Simulation summary

According to rev-vdW-DF2//PBE0-D3(BJ), the gas-phase reaction Ir(EtCp)(chd) → Ir(chd) + EtCp (chd: 1,3-cyclohexadiene) (remark: not checked against measurements) has a reaction enthalpy at 298 K of 487.7 kJ/mol. According to ωB97M(2)//PBE0-D3(BJ), the gas-phase reaction SiI3OCH3 → SiIOCH3 + I2 (remark: not checked against measurements) has a reaction enthalpy at 298 K of 276.8 kJ/mol. According to PBE0-D3(BJ), the gas-phase reaction Ta(NtBu)(NMe2)3 + HF → Ta(NtBu)F(NMe2)2 + HNMe2 (remark: not checked against measurements) has a reaction enthalpy at 298 K of -85.9 kJ/mol and a reaction entropy at 298 K and 1 bar of 39 J/(mol K). According to PW6B95-D3(BJ)//ωB97X-D3(BJ), the gas-phase reaction MoOF4 + SiH(OSiH3)3 → MoO(Si(OSiH3)3)F3 + HF (second reactant: a molecular model of a hydride; surface modeled: silica) (remark: not checked against measurements) has a reaction enthalpy at 298 K of 76.8 kJ/mol.